Computed values

A (01-12) slab of α-Ta$_2$C [P-3m1, no. 164] was studied in r2SCAN+rVV10, where its work function equals 3.81 eV.
Within r2SCAN, a (20-1) slab of ReP$_2$ [C2/m, no. 12] is found to have a work function of 5.20 eV.
A (201) slab of BaCuC [C2/m, no. 12] was studied in r2SCAN, where its work function equals 2.52 eV.
Within PBE, a (10-12) slab of C14 CeOs$_2$ is found to have a work function of 3.30 eV.
A (001) slab of AcPd$_2$Pb [Pmma, no. 51] was studied in r2SCAN+rVV10, where its work function equals 3.59 eV.
Within PBE, a (100) slab of B1 LaSe is found to have a work function of 2.48 eV.
Within r2SCAN, a (010) slab of MgNiGa$_2$ [Cmcm, no. 63] (spin-unpolarized) is found to have a work function of 3.37 eV.
Within r2SCAN, a (0001) slab of Rb$_2$Pt$_3$Tl$_5$ [P6/mmm, no. 191] is found to have a work function of 1.24 eV.
Within PBE, the (111) surface of delta-YH2 [Fm-3m] is found to have a work function of 2.92 eV.
A (131) slab of CrB-type VB was studied in r2SCAN, where its work function equals 3.79 eV.
A (110) slab of Li$_2$PdSb [Fm-3m, no. 225] was studied in r2SCAN, where its work function equals 3.75 eV.
A (110) slab of Heusler CuAuZn$_2$ was studied in PBE, where its work function equals 4.71 eV.